Computed values

At the DFT (r2SCAN) level, the copper–selenium complex (Cu_Ga–Se_As) in zinc-blende GaAs (F-43m) (charge -1) shows a mean Bader charge per atom for 3 As atoms lying 3.0 Å from the defect center of -0.59 e, a mean Bader charge per atom for 3 Ga atoms lying 3.1 Å from the defect center of 0.72 e, a mean Bader charge per atom for 6 Ga atoms lying 4.2 Å from the defect center of 0.65 e and a mean Bader charge per atom for 3 Ga atoms lying 5.0 Å from the defect center of 0.66 e.